First-principles data

According to SevenNet-0 (machine-learned potential), monoclinic Mn1 Rb1 Se2 (space group #15) has a Debye temperature Θ_D from the average sound velocity of 116.7 K.

At the GGA-PBEsol level, trigonal Mg1 Sr2 Te3 (space group #164) shows a Debye temperature Θ_D from the average sound velocity of 216.5 K.

At the r²SCAN level, tetragonal Bi2 Ni1 Ru1 Ti2 (space group #122) shows a Debye temperature Θ_D from the average sound velocity of 288.0 K.

According to GGA-PBEsol, CaPdAs (space group P-6m2) has a Debye temperature Θ_D from the average sound velocity of 272.7 K.

According to r²SCAN, trigonal Cu1 Sc1 Se2 (space group #156) has a Debye temperature Θ_D from the average sound velocity of 295.6 K.

At the GGA-PBEsol level, tetragonal Cl1 Lu1 O4 Sb2 (space group #123) shows a Debye temperature Θ_D from the average sound velocity of 350.5 K.

At the r²SCAN level, orthorhombic N8 Ta5 V3 (space group #38) shows a Debye temperature Θ_D from the average sound velocity of 659.9 K.

According to r²SCAN, hexagonal diamond (C) has a Debye temperature Θ_D from the average sound velocity of 2284 K. In the lab, C (diamond) shows a Debye temperature of 2230 K (calorimetric, from low-temperature T^3 law).

At the GGA-PBEsol level, orthorhombic B4 Ni2 Ta1 (space group #71) shows a Debye temperature Θ_D from the average sound velocity of 630.6 K.

At the GGA-PBEsol level, Cu2Se (space group Cmcm) shows a Debye temperature Θ_D from the average sound velocity of 233.6 K. As measured, Cu2Se (α, Fm-3m) has a Debye temperature of 235 K.

At the GGA-PBEsol level, trigonal Mg3 S6 Te2 Zn5 (space group #156) shows a Debye temperature Θ_D from the average sound velocity of 287.2 K.

At the GGA-PBEsol level, orthorhombic As2 Ta1 W1 (space group #44) shows a Debye temperature Θ_D from the average sound velocity of 393.5 K.

At the r²SCAN level, monoclinic Cd1 Mg2 Se4 Sn1 (space group #12) shows a Debye temperature Θ_D from the average sound velocity of 295.4 K.

According to GGA-PBEsol, orthorhombic Al1 Pd5 (space group #59) has a Debye temperature Θ_D from the average sound velocity of 301.4 K.

At the N12 level, hexagonal As1 Ba1 K1 (space group #189) shows a Debye temperature Θ_D from the average sound velocity of 174.7 K.

According to GGA-PBEsol, tetragonal F6 Li1 Ta1 (space group #132) has a Debye temperature Θ_D from the average sound velocity of 194.8 K.

According to PET-OMat-S (machine-learned potential), In5AlAs4Sb2 (space group Pmm2) has a Debye temperature Θ_D from the average sound velocity of 229.6 K.

At the PET-MAD-S 1.6 (machine-learned potential) level, Ti2TaIr (space group P42/mmc) shows a Debye temperature Θ_D from the average sound velocity of 305.0 K.

According to HSE, tetragonal Mg1 Na2 Se4 Sn1 (space group #82) (remark: doubtful: it relaxed to a cell whose proportions differ from the given one's by over 8%) has a Debye temperature Θ_D from the average sound velocity of 165.1 K.

According to GGA-PBEsol, L21 Co₂FeGa has a Debye temperature Θ_D from the average sound velocity of 484.2 K.

At the DFT-LDA level, orthorhombic Ca1 Sn2 Te3 (space group #71) shows a Debye temperature Θ_D from the average sound velocity of 229.3 K.

At the PET-MAD-S 1.6+D3(BJ) (machine-learned potential) level, orthorhombic Al2 As3 In3 P2 (space group #44) shows a Debye temperature Θ_D from the average sound velocity of 304.9 K.

According to PBEsol+D3(BJ), rhombohedral Cd3 Mg1 S2 Se2 (space group #160) has a Debye temperature Θ_D from the average sound velocity of 200.7 K.

At the r²SCAN level, orthorhombic Ge1 Hg1 Li2 S2 Se2 (space group #42) (in the Li₂HgSiS₂Se₂ lattice) shows a Debye temperature Θ_D from the average sound velocity of 226.1 K.